DFT results

formula  space group  system  method  result  lab value
MgSc2Hf  R-3m  -  SevenNet-0 (machine-learned potential)  VRH shear modulus G 13.78 GPa; Young's modulus (Voigt–Reuss–Hill average) 38.09 GPa; elastic tensor component C11 64.28 GPa; elastic tensor component C12 40.10 GPa; elastic tensor component C13 48.89 GPa; elastic tensor component C33 98.07 GPa  -
TaAl(11-20)  P63/mmc  8.7 Å film  HISS  calculated bandgap 0.00 eV  bulk TaAl (phase not stated): band gap = 0 eV (metallic, no gap)
CoCrO4(110)  Cmcm  13.4 Å film  r2SCAN+rVV10  magnetic moment 0.61 μ_B/atom  -
ordered YTe0.25S0.75  Cmmm  -  BEEF-vdW  V/N 23.4 A^3/atom  -
Ba6In2O  P21/c  neutral Ba vacancy (site 2 of 3), 36-atom cell  DFT (PBEsol)  near-Fermi-level density of states (DOS, window half-width ≈ 0.4 eV) 0.981 states/eV per atom  -
Sn3Ge3Se5Te  P3m1  Bi substituting for Sn (site 2 of 3), 1 in 9  hybrid DFT (HSE06)  calculated E_gap (HOMO-LUMO) 0.000 eV  -
CaTiGeO5  C2/c  In(Ti) center, 1 in 4  hybrid DFT (HSE06)  calculated largest eigenvalue gap in the neighborhood of the Fermi level 3.827 eV; calculated E_gap (HOMO-LUMO) 0.191 eV; net spin magnetic moment per cell 1 μB; max. atomic spin moment ms 0.317 μB  -
PtCu6  R-3  -  DFT (PBEsol)  elastic tensor component C33 304.5 GPa; elastic tensor component C44 47.66 GPa; Poisson's ratio (Hill) 0.359; longitudinal wave velocity of the polycrystalline aggregate 4.765 km/s; transverse sound velocity vt of the polycrystalline aggregate 2.236 km/s; θD from the mean sound velocity 327.8 K  -